* ScSnIO6 in #149: mBJ (remark: doubtful) hole mass (harmonic mean over directions) 1.203 m_e
* Zn2AuGaSe4 in Amm2: MS1 volume 24 Å³/atom
* Mg2Co2Ga3 in #12: r2SCAN meta-GGA lattice constant a 9.360 Å, lattice constant b 3.726 Å, lattice constant c 6.635 Å, density 5.888 g/cm³, mean distance to the nearest neighbour 2.446 Å, β of the conventional cell 113.7 °
* W3NbAl2N2 in #156: AM05 (remark: doubtful: it includes the strain energy of another functional's geometry) formation energy -0.3 eV/atom
* In6P3BiSb2 in #156: MS2 computed band gap 0.0 eV
* LiHfIrGe in #216: DFT-LDA shear modulus (Hill average) 79.66 GPa, Young's modulus (Hill average) 208.0 GPa, elastic constant C11 237.1 GPa, elastic constant C12 148.7 GPa, elastic constant C44 118.1 GPa
* C10H6F6N2O2 in #2: TASK (remark: doubtful) mean electron effective mass 2.81 m_e
* Co2AgGe4 in #166: PET-OMat-S (machine-learned potential) lowest optical phonon at the zone centre (negative if imaginary) 64.01 cm⁻¹